Computed values

formula, case, theory, remark, result
thermal ALD of TiSi from the titanium precursor Ti(N(CH3)2)4 with SiH4 as second and H2 as third reactant on Si-terminated TiSi(210) (axes b < c < a), "doses: 10 Pa for 2 s then 100 Pa for 10 s then 100 Pa for 10 s, with 5 s purges", a mean-field microkinetic model on optB88-vdW//rev-vdW-DF2 (worse than guessing on published processes), "this model missed its lab check; growth from the precursor alone may be false; the model has no sink for the precursor's carbon, so any that stays limits growth; saturation is unsure, as dense layers rebuild the surface; no growth of TiSi, with solid SiC favoured; that may be false, as this functional puts deposition too far uphill", net Si loading per cycle at T = 100 °C 0.00 atoms/nm²; net Ti loading per cycle at T = 100 °C 0.00 atoms/nm²
TiF4/Si2Cl6/H2 thermal ALD of TiSi2 on Si/Ti-terminated C54-TiSi2(131) (a < b < c axes), "doses: 10 Pa for 2 s then 100 Pa for 10 s then 100 Pa for 10 s, with 5 s purges", a mean-field microkinetic model on rev-vdW-DF2 (worse than guessing on published processes), "this model missed its lab check; some by-products' volatility is assumed; no growth of TiSi2; that may be false, as this functional puts deposition too far uphill", net Si loading per cycle at T = 100 °C 0.00 atoms/nm²; net Ti loading per cycle at T = 100 °C 0.00 atoms/nm²; net Si loading per cycle at T = 200 °C 0.0062 atoms/nm²; net Ti loading per cycle at T = 200 °C 0.00 atoms/nm²; net Si loading per cycle at T = 300 °C -0.028 atoms/nm²; net Ti loading per cycle at T = 300 °C 0.00 atoms/nm²